DFT results

compound	symmetry	functional	result
orthorhombic Li$_{4}$IrN$_{2}$	Immm, No. 71	r2SCAN meta-GGA	compression modulus 54 GPa
Cs2KGdH6	Fm-3m	DFT (PBE)	density 3.34 g cm⁻³; formation energy ΔE$_{cp}$ relative to the most competing phases 83 meV atom⁻¹; cohesive energy 2.22 eV/atom